Computed values

1. CaZnCdTeO₆ (R3): CAM-B3LYP calculated Eg 6.7 eV
2. Mg₄Sc₅Rh (P4/mmm), (110) surface, 9.2 Å slab: AM05 vacuum work function 2.8 eV
3. Hf2IrSi2 (Immm), (100) surface, 3.8 Å film: DFT (PBEsol) vacuum work function 4.5 eV
4. PdNi₂Al₃ (P4/mmm), (110) surface, 8.2 Å slab: PET-OMat-S (machine-learned potential) E_surf 1.4 J/m²
5. Ba₄SiCl₄ (C2/m), (010) surface, 9.3 Å slab: MS1 ionization potential 2.3 eV
6. KYO₂ (P6₃/mmc), (11-20) surface, 6.9 Å slab: N12-SX CBM depth below vacuum 1.0 eV
7. Cu₃AsS₄ (P-43m), Li-on-As substitution (Li_As), site fraction 1/8: r2SCAN+SOC density of states within about 0.4 eV of the Fermi energy 0.440 states/eV per atom
8. Hf₄N₅ (I4/m), B-on-N substitution (B_N) (4-fold site), site fraction 1/20: r2SCAN+SOC density of states within about 0.4 eV of the Fermi energy 0.177 states/eV per atom
9. HfAu₆In (C2/m), neutral Au monovacancy (V_Au) (next to 8 Au, 1 Hf and 3 In), relative to the pure elements, supercell of 32 atoms: r2SCAN+SOC (remark: doubtful: it includes the strain energy of another functional's geometry) defect formation energy 0.3 eV
10. ZrSe₃ (P2₁/m), Te-on-Zr substitution (Te_Zr), site fraction 1/8: revM11 calculated largest energy gap near the Fermi level 5.698 eV, calculated energy separation between the highest filled and lowest empty states 5.698 eV; vs experiment: undoped ZrSe3 (ZrSe3 type, P21/m): optical gap = 1.2 eV (optical absorption)
11. InAlTe2S (Cm): r2SCAN+D3(BJ)-ATM volume per atom 29 Å3/atom
12. Li2TeI6, neutral Li-on-Te antisite in a sheet, 63-atom cell, from the pure elements: DFT (PBEsol) defect formation energy 1.0 eV
13. Ti₂RhCuAl₈ (P4/mmm), Hg-on-Al substitution (Hg_Al) (next to 5 Al, 2 Rh and 2 Ti), site fraction 1/16: v2-sregTM density of states within about 0.4 eV of the Fermi energy 0.524 states/eV per atom
14. delta-TiH₂, (111) surface, 12.6 Å slab: DFT (r2SCAN) vacuum work function 4.1 eV
15. TiSiSb (P4/nmm): vdW-DF-cx density of states within about 0.2 eV of the Fermi energy 0.455 states/eV per atom
16. CoGa₂ (I4/mmm), (100) surface, 4.0 Å slab: DFT (r2SCAN) (remark: doubtful) density of states within about 0.2 eV of the Fermi energy 0.695 states/eV per atom
17. Pd7AlGe2 (I4/mmm), (100) surface, 6.0 Å film: DFT (PBEsol) vacuum work function 4.8 eV
18. In₄GaAsSb₄ (Imm2): hybrid DFT (HSE06) calculated Eg 0.2 eV
19. SrCO3 (P21/m): DFT (LDA) (remark: doubtful: it includes the strain energy of another functional's geometry) E_f -2.6 eV/atom; vs experiment: SrCO3 (strontianite, Pnma): formation enthalpy = -1218.7 kJ/mol (298 K)
20. wurtzite-derived Mg₂PN₃, Ir-on-Mg substitution (Ir_Mg), site fraction 1/12: MGGAC M_tot per cell 1.002 μ_B, maximum atom-resolved spin moment 0.678 μ_B
21. Ti4CoZn3 (P4/mmm): DFT (r2SCAN) lowest zone-center optical phonon frequency (negative if imaginary) 69.65 cm⁻¹
22. FeIr₅In₄ (P4/mmm): MACE-MPA-0 (machine-learned potential) C44 77.15 GPa, Poisson's ratio (Voigt–Reuss–Hill average) 0.369, longitudinal sound velocity vl (polycrystalline) 4.111 km/s, polycrystalline shear wave velocity 1.871 km/s, elastic Debye temperature θD 246.9 K
23. InGa₃AsSb₃ (Pmm2): DFT (r2SCAN) volume per atom 29 Å3/atom
24. PtV2Se6 (C2/m), sheet, 2 layers: HISS calculated Eg 0.0 eV
25. Mg2Ag3PdZn2 (Fmmm): DFT (PBEsol) mean interatomic distance between palladium and its 12 nearest neighbouring atoms 2.831 Å
26. Zr₃TaSe₈ (R-3m): DFT (LDA) density of states within about 0.4 eV of the Fermi energy 0.330 states/eV per atom
27. Ni₂CuAl (I-4m2): EAM (force field) lowest zone-center optical phonon frequency (negative if imaginary) 169.5 cm⁻¹
28. Ag₃Cd₂BiO₆ (C2/m), (010) surface, 10.1 Å slab: v2-sregTM CBM depth below vacuum 5.0 eV
29. WPt6Cu (P4/mmm), Ga substituting for Pt (next to 4 Cu and 8 Pt), 1 in 24: DFT (r2SCAN) density of states within about 0.4 eV of the Fermi energy 0.542 states/eV per atom
30. LuScHfO5 (Cmc21), N substituting for O (site 2 of 5), 1 in 20: DSH calculated energy separation between the highest filled and lowest empty states 3.718 eV, M_tot per cell 1 μ_B, maximum atom-resolved spin moment 0.724 μ_B
31. VCr₃Al₅ (Imm2): PET-OMat-S (machine-learned potential) bulk modulus K 94 GPa
32. Y₃Co₂Sn₃ (C2/m), (010) surface, 4.3 Å slab: hybrid DFT (HSE06) (remark: doubtful: it includes the strain energy of another functional's geometry) E_surf 1.5 J/m²